First-principles data

Calculations on WMo2STe3Se2 in No. 8 (ε_biax = -1.5% in the (001) plane) with BEEF-vdW yield a volume per atom of 24.3 Å³ per atom.
Calculations on SrCaPt2Al in No. 44 with PET-MAD-S 1.6 (machine-learned potential) yield a G_VRH of 36.35 GPa, a Young's modulus E in the Hill approximation of 92.39 GPa, a νH of 0.271, a vL (polycrystal) of 3.803 km s⁻¹, a transverse wave speed cT in a polycrystalline solid of 2.132 km s⁻¹ and a Debye temperature ΘD from the average sound velocity of 249.8 K.
Calculations on Rh2FeAl in P4/mmm with HSEsol yield a total magnetic moment per atom of 1.13 Bohr magnetons per atom.
Calculations on PdCd in No. 221 with HSEsol yield a computed band gap of 0.00 eV.
With r2SCAN, we obtain for BaCaOS in No. 186 a static k value of 9.5.
Calculations on Ta9Sn2Pb in No. 12 with r2SCAN yield a minimum optical phonon frequency ω_min at the Γ point (imaginary modes negative) of 15.57 1/cm.
With r2SCAN, we obtain for KCu3Se2 in No. 164 a theoretical density of 4.227 g/cm3, an average nearest-neighbor distance ⟨dNN⟩ of 2.474 Å and a unit-cell parameter a of 5.197 Å.
Calculations on VGe3S8 in No. 71 with HSE06 (remark: not the ground state; doubtful) yield a computed band gap of 0.00 eV.
With r2SCAN, we obtain for LuTaS4 in No. 15 (+1.5% [001] uniaxial strain, lateral dimensions fixed) a minimum optical phonon frequency ω_min at the Γ point (imaginary modes negative) of 68.28 1/cm.
With vdW-DF3-opt2, we obtain for K2GaBiO4 in No. 10 a bulk modulus of 89 GPa.
With PET-MAD-S 1.6 (machine-learned potential), we obtain for SbSO in No. 139 (+2% [110] uniaxial strain) a volume per atom of 17.7 Å³ per atom.
With HSE06, we obtain for PbHgS2 in No. 156 (at the lattice parameters of CdHgS2) a computed minimum direct energy gap of 1.409 eV.